According to PET-MAD-S 1.6 (machine-learned potential), Ti2AgCu (space group P4mm, no. 99) has an energy of formation of -0.08 eV/atom.

At the LDA level, CuAl3Ga2O8 (space group Imm2) (remark: doubtful: it includes the strain energy of another functional's geometry) shows an energy of formation of -2.52 eV/atom.